Simulation summary

| compound | space group | case | functional | remark | result |
|---|---|---|---|---|---|
| quartz (silicon dioxide) | P3₂21, #154 | O vacancy neighboring an Al-on-Si substitution, charge 0, spin 1/2, about C1 symmetry, nucleus: O with 2 Si at 1.60 to 1.62 Å, 1.6 Å from the atom with the most spin, the higher in isotropic coupling's size of 2 such | PBEsol on HSE06 geometries | this charge is never the stable one | ¹⁷O A_iso -72.0 MHz; ¹⁷O dipolar hyperfine coupling T (A∥ = a_iso + 2T) -8.46 MHz; ¹⁷O quadrupolar coupling constant C_Q -5.25 MHz; local spin population from Voronoi analysis 0.059 electrons |
| monoclinic hafnia | P2₁/c, #14 | N-on-O substitution neighboring a N-on-O substitution, charge +2, spin 1, on the O site with 3 Hf at a mean 2.08 Å and the O site with 3 Hf at a mean 2.08 Å, about C1 symmetry, nucleus: O with 3 Hf at 2.06 to 2.11 Å, 2.66 Å from the atom with the most spin, mean of 2 alike | PBEsol on HSE06 geometries | - | ¹⁷O A_iso -3.92 MHz; ¹⁷O dipolar hyperfine coupling T (A∥ = a_iso + 2T) -2.56 MHz; ¹⁷O quadrupolar coupling constant C_Q -0.66 MHz; local spin population from Voronoi analysis 0.031 electrons |
| corundum (aluminum oxide) | - | N-on-O substitution neighboring a C-on-O substitution, charge +2, spin 1/2, about C1 symmetry, nucleus: O with 4 Al at 1.84 to 1.96 Å, 2.64 Å from the atom with the most spin | HSE | - | ¹⁷O A_iso -11.2 MHz; ¹⁷O dipolar hyperfine coupling T (A∥ = a_iso + 2T) -4.29 MHz; ¹⁷O quadrupolar coupling constant C_Q 2.22 MHz; quadrupole asymmetry parameter 0.67; local spin population from Voronoi analysis 0.025 electrons; s-orbital spin population in the atom's PAW sphere 0.001 electrons |
| anatase titania | I4₁/amd, #141 | H at an interstitial site neighboring a N-on-O substitution, charge +1, spin 1/2, about Cs symmetry, nucleus: O with 3 Ti at 1.93 to 1.98 Å, 3.09 Å from the atom with the most spin | r²SCAN on HSE06 geometries | this charge is never the stable one; in a test radical the isotropic part was over 25% off the all-electron value | ¹⁷O A_iso -2.11 MHz; ¹⁷O dipolar hyperfine coupling T (A∥ = a_iso + 2T) -1.61 MHz |